We ran r2SCAN shifted to the HSE06 gap on Ra3Rh2H12 (#164) and found that its refractive index at long wavelengths is 2.00, its electronic permittivity is 3.99, its refractive index at 589 nm is 2.06, its birefringence at long wavelengths is 0.007, its birefringence at 589 nm is 0.006 and its Abbe number is 23.
When Ba4AgTi3O12 (Im-3m) is calculated with r2SCAN, the electrons per atom (filled shells, O 2p) is 5.1 and the band centre from the Fermi level (filled shells, O 2p) is -2.07 eV.
We ran r2SCAN on CuPO4 (P21/c) and found that its electron density of states mass is 5.2 m_e, its effective density of conduction states at 300 K is 3e+20 per cm³, its distance to the next conduction band is 0.27 eV, its hole mass is 2.8 m_e, its hole density of states mass is 2.9 m_e and its effective density of valence states at 300 K is 1.3e+20 per cm³.
When ZrTa4Nb5 (#123) is calculated with r2SCAN, the states at Fermi level with spin-orbit coupling is 1.40 per eV per atom and the cohesive energy with spin-orbit coupling is 6.71 eV/atom.
When CrSnSeF2 (P4/mmm) is calculated with r2SCAN, the mean Bader basin volume (Cr) is 10.3 Å³, the mean Bader basin volume (Sn) is 24.5 Å³, the mean Bader basin volume (Se) is 27.0 Å³ and the mean Bader basin volume (F) is 14.3 Å³.
We ran r2SCAN on Zr2AgZn (#123) and found that its mean Bader charge (Zr) is 1.08 e, its mean Bader charge (Ag) is -1.07 e and its mean Bader charge (Zn) is -1.10 e.
When Ba6AgSi2 (#71) is calculated with r2SCAN, the plasma frequency is 1.08 eV, the rms Fermi velocity is 2.56 ×10⁵ m/s, the resistivity times mean free path is 119 ×10⁻¹⁶ Ω m², the lowest plasma frequency is 1.02 eV, the highest plasma frequency is 1.19 eV and the resistivity times mean free path along best axis is 94.1 ×10⁻¹⁶ Ω m².
When Y5P4Se (#71) is calculated with r2SCAN, the unscreened plasma energy of free electrons is 3.40 eV, the least unscreened plasma energy over polarisations is 2.94 eV, the lowest plasmon is 1.15 eV, the width of clear window above plasmon is 0.49 eV, the sunlight absorbed by an opaque piece is 64 % and the daylight through a 10 nm film is 48 %.
We ran r2SCAN+rVV10 on Y6AsP2Te3 (C2/m) and found that its mean Bader charge (Y) is 1.74 e, its mean Bader charge (As) is -1.99 e, its mean Bader charge (P) is -2.10 e and its mean Bader charge (Te) is -1.42 e.
We ran r2SCAN+rVV10 on La10Bi3Sb3 (#189) and found that its states at the Fermi level is 0.66 per eV per atom.
When Zr2IrPtCu2Al2 (#115) is calculated with r2SCAN, the density is 9.91 g/cm³.
When C6H9GdO9 (P21) is calculated with r2SCAN+rVV10, the hole mass (along b) is 2.4 m_e, the hole mass (at 16° from the normal to the bc plane) is 4.2 m_e and the hole mass (at 16° from c) is 7.2 m_e.